Computed values

amorphous Ta2O5 with 4.7 OH per nm², HfCl4 adsorbed on a full inhibitor layer of aniline (bound by aniline + OH* → C6H6N* + H2O; 3.9 per nm²), less one molecule per cell,, 1.27 nm² cell by rev-vdW-DF2//r2SCAN+rVV10 (remark: not checked against measurements; one patch of a glass that a learned potential made; the slab has a lower form) -> molecular adsorption energy (negative if bound) -0.85 eV
isolated Y⁰–Ta⁰ atom pair, interaction energy as a fraction of the bare internuclear repulsion, lowest state identified by scalar-relativistic r2SCAN (remark: not checked against measurements; lacks spin-orbit coupling, which matters here) -> screening function (1.1 Å apart) 0.00371, screening function (1.2 Å apart) 0.00257, screening function (1.3 Å apart) 0.00178, screening function (1.4 Å apart) 0.00119, screening function (1.5 Å apart) 0.000769, screening function (1.6 Å apart) 0.000471
otherwise H-covered Si(001)-(2×1) with SB steps (rebonded), reaction SiH3Cl(g) → SiH3* + Cl* (dissociative adsorption) at two neighbouring rebonded atoms at a step's foot (bare Si and bare Si), slab model with a 4.73 nm² lateral cell by r2SCAN+rVV10 (remark: not checked against measurements) -> adsorption energy before reaction (negative if bound) -0.31 eV, reaction energy (from the separated reactants to the product) -2.55 eV
amorphous InGaZnO4 of low density (5.53 g/cm³), O atom (bonded to 1 In, 1 Ga and 1 Zn; 3.52 Å from the defect) at interstitial H (charge +1; as a hydroxyl; nearest metals Zn at 2.5 Å, Zn at 2.5 Å, In at 2.8 Å, Zn at 3.4 Å and In at 3.5 Å) by DFT-r2SCAN (remark: such values missed their lab check; a learned potential made the glass) -> quadrupole coupling C_Q of ¹⁷O 5.77 MHz, field-gradient asymmetry η 0.40
Nb (Im-3m), off-center Cl on Nb's site by RPBE + defect scattering theory -> residual resistivity in the dilute limit 6.01 μΩ cm per at.%
the gas-phase reaction InMe2(NEt2) → InMe(NEt2) + Me by r2SCAN-D4//PBE0-D3(BJ) (remark: not checked against measurements) -> bond dissociation enthalpy at 298 K 236.6 kJ/mol
monoclinic HfO2 (P21/c), Pd on Hf's site, net spin 1 μB at charge -3 and 0 μB at charge -4 by DFT-HSE06 (remark: it has rearranged away from the named sites) -> transition level above valence band (-3/-4) 4.81 eV, transition level below conduction band (-3/-4) 0.91 eV
CH3* + O* → CH2* + OH* on Mo(321) by optB88-vdW//rev-vdW-DF2 (remark: not checked against measurements) -> reaction energy (each species adsorbed separately) 0.76 eV
Bi_5 cluster on the clean α-Al2O3(0001) surface, putative global minimum, unreacted with the surface by r2SCAN+rVV10 (remark: this method missed its lab check) -> binding energy per atom against isolated adatoms (positive if bound) 1.31 eV, energy to detach one atom as an isolated adatom 1.00 eV, binding energy per atom against free atoms (positive if bound) 2.20 eV, energy to split into adsorbed clusters of 3 and 2 atoms 1.04 eV
gas-phase dissociative electron attachment e⁻ + RhCp(cod) → Rh(cod)⁻ + Cp, cod: 1,5-cyclooctadiene by PBE0-D3(BJ)//ωB97X-D3(BJ) (remark: not checked against measurements; a ground state's spin is unsure) -> thermochemical threshold energy at 0 K 3.89 eV
α-quartz SiO2 (P3221), vacancy of Si, net spin 1 μB at charge -3 and 0 μB at charge -4, in a metastable form at charge -4 by DFT-r2SCAN (remark: an unsure charge correction; this method missed its lab check) -> transition level above valence band (-3/-4) 4.74 eV, transition level below conduction band (-3/-4) 1.86 eV
non-crystalline Ga-Zn oxide of metal composition Ga:Zn = 1:1, O atom (bonded to 1 Ga and 2 Zn; 1.91 Å from the defect) at interstitial H (charge -1; as a hydroxyl; nearest metals Ga at 2.5 Å, Ga at 2.5 Å, Zn at 2.5 Å, Zn at 2.6 Å and Zn at 2.8 Å) by HSE06 on r2SCAN geometries (remark: such values missed their lab check; a learned potential made the glass; metals trap two of the electrons, and in HSE06 such forms are almost never as stable as charge +1) -> quadrupole coupling C_Q of ¹⁷O 4.41 MHz
HfF + H⁻ channel of DEA to gaseous HfHF by r2SCAN-D4//ωB97X-D3(BJ) (remark: not checked against measurements) -> thermochemical threshold energy at 0 K 2.14 eV
reaction [In(H2O)6]³⁺ + SO3²⁻ ⇌ [In(SO3)(H2O)5]⁺ + H2O in aqueous solution, ligand, in any protonation state: sulfite by ωB97M-V/SMD//B3LYP-D4 with 12 explicit outer waters plus a DLPNO-CCSD(T) correction found without them (remark: the same calculation in ωB97M-V/SMD missed its lab check; the method's mean absolute error on like measurements is 2.3 log units) -> log10 of the binding constant at 25 °C 9.7
intralayer interstitial Si in free-standing monolayer WSe2 (2H phase) by r2SCAN+rVV10 (remark: the same atoms are lower as another defect; not checked against measurements) -> binding energy of the free neutral atom to the sheet (positive if bound) 0.98 eV
wurtzite CoO(0001) with 5.7 bridging OH per nm² (a model of cobalt's native oxide), reaction HfCl4 → HfCl3* + Cl*, 1.40 nm² cell by HSE06-D3(BJ)//r2SCAN+rVV10 (remark: r2SCAN+rVV10 missed its lab check on barriers; includes a rearrangement of the surface) -> activation barrier (from the adsorbed state) 0.34 eV